Simulation summary

Q: What does HSE06 hybrid DFT give for Al2F3 in C2/m (remark: doubtful)?
A: The theoretical band gap is 0.2 eV.

Q: What does HSE06 hybrid DFT give for silver iron tin selenide (AgFeSnSe₄) in Imma (+1% biaxial strain parallel to (001))?
A: The largest spin moment on one atom is 1.376 μB.

Q: What does r2SCAN+D3(BJ) give for C₁₀H₁₂O₈ in P1̄ (P = 3 GPa) (remark: doubtful)?
A: The mean electron effective mass is 3.97 m_e.

Q: What does HSE06@PBE give for magnesium tin oxide (MgSn₅O₆) in P4mm?
A: The theoretical band gap is 1.1 eV.

Task: estimate the r2SCAN meta-GGA result for intermetallic MnPt₆Ni₅ in Immm.
Answer: formation energy -0.2 eV/atom

Q: What does MEAM (force field) give for intermetallic TiNi₄Al₅ in P4/mmm (+2% biaxial strain parallel to (001)) (remark: doubtful: it relaxed to a cell whose proportions differ from the given one's by over 8%)?
A: The energy relative to the unstrained cell is 5.482 meV/atom and the mean in-plane stress, positive in tension is 3.550 GPa.

Task: estimate the r2SCAN meta-GGA result for gold indium antimonide (Au₄In₃Sb₃) in P3m1 (-1% biaxial strain parallel to (0001)).
Answer: density of states within about 0.2 eV of the Fermi level 0.345 states/eV per atom, energy relative to the unstrained cell 1.481 meV/atom and mean in-plane stress, positive in tension -0.931 GPa

Q: What does optB88-vdW give for W6Cu7 in R-3m (+3% uniaxial strain along [1-100])?
A: The theoretical band gap is 0.0 eV.

Q: What does PET-MAD-S 1.6+D3(BJ) (machine-learned potential) give for PAt₃ in R3̄ (remark: doubtful: it relaxed to a cell whose proportions differ from the given one's by over 8%)?
A: The formation energy is -0.2 eV/atom.

Q: What does DFT (PBEsol) give for manganese germanide (Mn₈Ge) in I4/mmm?
A: The formation energy is -0.1 eV/atom.

Q: What does r2SCAN meta-GGA give for intermetallic Co₂Sn₃Pb in Pn3̄m?
A: The volume is 20 Å³/atom.

Task: estimate the vdW-DF-C09 result for MgHgZnTe3 in Imm2 (+1.8% shear strain between [010] and [001]).
Answer: hole mass (harmonic mean over directions) 0.194 m_e

Task: estimate the PBEsol+DMFT result for intermetallic TiTa₂Fe₃ in P4/mmm.
Answer: theoretical band gap 0.0 eV

Q: What does r2SCAN meta-GGA give for intermetallic Sc₂Al in P6₃/mmc?
A: The density of states within about 0.2 eV of the Fermi level is 1.188 states/eV per atom.

Task: estimate the DFT-LDA result for AuK₂Rb₂Br₂Cl in P2/m.
Answer: volume 34 Å³/atom

Task: estimate the MACE-MPA-0 (machine-learned potential) result for intermetallic Rh₂Cd₃ in P3̄m1.
Answer: volume 20 Å³/atom